{"formula": "bare copper(111)", "case": "reaction SiMe3(OMe) → SiMe3* + OMe* (SiMe3(OMe) = methoxytrimethylsilane), 0.88 nm² cell", "xc": "r2SCAN+rVV10", "Bader charge on the reacting Cu atom in the transition state [e]": 0.18, "Bader charge on the reacting Si atom in the transition state [e]": 2.54, "Bader charge on the reacting O atom in the transition state [e]": -1.22}